Calculated properties

Formula  Symmetry  Theory  Resistivity times mean free path along worst axis [×10⁻¹⁶ Ω m²]
monoclinic Zn2Zr6Sc  C2/m  DFT-r2SCAN  27.0